Computed values

Crystal; Space group; Case; Functional; Remark; Result
gaseous Pd(NH2)(hfac); -; name: amido(hexafluoroacetylacetonato)palladium; r2SCAN-D4//ωB97X-D3(BJ); -; ΔE_elec(triplet − singlet) 0.28 eV
C; #227; C-site Co impurity at the 30-degree Shockley partial dislocation, Burgers vector 1/6⟨112⟩, line along ⟨110⟩, glide plane (111), core structure: glide set, with its core atoms paired along the line, one defect per 10.1 Å of line; r2SCAN meta-GGA; -; "shortest interatomic distance from Co in the bulk crystal (charge state 0) 1.73 angstrom; Löwdin atomic charge on Co in the bulk (q = 0) 0.88 e; m_Hirshfeld(Co) in the bulk, q = 0 0.50 μB; V_rel in bulk (charge state 0) 7.9 Å³"
HfZrO₄; #7; (W_Hf–Hᵢ) defect complex, polar orthorhombic phase, Hf and Zr in alternate (001) planes, charge -1, spin 1, about C1 symmetry, nucleus: O with 2 Zr at 2.01 to 2.14 Å, 1 W at 2.05 Å and 1 H at 2.30 Å, 2.05 Å from the atom with the most spin; DD-PBE0 on HSE06 geometries; -; "¹⁷O Fermi contact term -5.07 MHz; ¹⁷O dipolar hyperfine coupling T (A∥ = a_iso + 2T) 3.44 MHz; Voronoi atomic spin population ρ 0.099 electrons"
N-on-O substitutional defect near the amorphous Al₂O₃/amorphous InGa₃Zn₂O₈ heterointerface; -; at a depth of 1.2 Å in amorphous Al₂O₃ from interface 1, with 2 Al and 1 Ga nearest neighbors; TASK; "one site in one model; a metastable level in HSE06; includes a wider rearrangement of the stack; not converged with the cell's size; an unsure charge correction; the same calculation in HSE06 missed its lab check"; thermodynamic transition level ε(+4/+3) relative to the valence band maximum of amorphous InGa₃Zn₂O₈ 1.10 eV
MgZnO₂; #26; Be_Zn center, alloy with ordered site occupancies, growth conditions best suited to forming the defect, μ_Be − μ_Be(elemental) = -2.67 eV, μ_Zn − μ_Zn(elemental) = 0 eV; r2SCAN with HSE06 band edges; "the host itself is unstable; the chemical potentials are unsure; not checked against measurements"; "charge-state +2 formation energy (EF at the VB maximum) 0.93 eV; charge-state 0 formation energy (EF at the VB maximum) 0.70 eV; formation energy with the Fermi level at midgap 0.70 eV"
amorphous In-Zn oxide (In:Zn = 1:3); -; "O atom (neighbours Zn at 1.97 Å (which has 4 O), Zn at 2.00 Å (4 O), Zn at 2.03 Å (4 O), Zn at 2.15 Å (4 O); 2.53 Å from the defect) at an O vacancy (charge +2; the missing O was bonded to 4 Zn; nearest metals Zn at 2.2 Å, Zn at 2.4 Å, Zn at 2.5 Å, Zn at 2.8 Å and Zn at 3.5 Å)"; r2SCAN ΔSCF; "not checked against measurements; a learned potential made the glass; without the cell's charged background, about 0.2 eV higher per unit of positive charge"; ΔBE(O 1s) relative to the O mean in the defect-free film 0.58 eV
amorphous multicomponent oxide with In, Ga and Zn cations in a mole ratio of 10:1:1; -; O atom (neighbours In at 2.08 Å (which has 5 O), In at 2.09 Å (5 O), In at 2.19 Å (5 O), In at 2.39 Å (6 O)), quenched, defect-free, sample ID 5, 1 eV broadening applied, energy calibrant: measured ZnO peak; r2SCAN with a full core hole; "not checked against measurements; a learned potential made the glass"; "O K-edge XAS peak cross-section (1st of 2 peaks) 1.13 Mb; cross section at the 2nd of 2 maxima in the O K-edge NEXAFS 0.81 Mb"
interstitial Ru inside the layer in free-standing monolayer 2H-WSe2; -; -; HSE06 hybrid DFT; "the same atoms are lower as another defect; not checked against measurements"; binding energy of the free neutral atom to the sheet (positive if bound) 0.63 eV
W; Pm-3n; interstitial S, most stable site, S next to 5 W, S taken from H2S with release of H2; r2SCAN meta-GGA; not checked against measurements; "heat of solution without zero-point correction 4.22 eV; ZPE-corrected solution energy 4.17 eV"
SiC; #186; Sn_Si at the C-core 90° Shockley partial in the basal plane, 4H polytype, Burgers vector 1/3⟨1-100⟩, line along ⟨11-20⟩, glide plane (0001), core structure: glide set, with the single-period reconstruction, one defect per 12.3 Å of line; r2SCAN meta-GGA; not checked against measurements; 0/-2 charge-state transition energy at the dislocation core, referenced to the bulk valence band edge 1.79 eV
reaction MoH2(NH3)Cp2* → MoH(NH3)Cp2* + H* on Mo/N-terminated β-Mo2N(001); -; -; RPBE//rev-vdW-DF2; "an adsorbate's ring lies on the surface, and has nearly left its metal; the barrier may be far too high, as the path may not begin at the reactant's lowest pose"; energy barrier for the surface reaction from the adsorbed initial state 0.61 eV
clean In₂O₃(111) (bixbyite, space group Ia-3); -; "Si atom (in ClH2Si; bonded to 2 H and Cl, and to O of the surface) of reacted SiH2Cl2 (split into ClH2Si (on O) and Cl (on In)), at a coverage of 0.56/nm²"; r2SCAN on r2SCAN+rVV10 geometries; other products may be lower; "net Bader charge of the silicon atom in the ground state 2.82 e; Bader charge of Si with the core hole (hole charge included) 2.25 e; number of electrons gained by the adsorbate on core-hole formation from Bader analysis, which overestimates the charge transfer 0.33"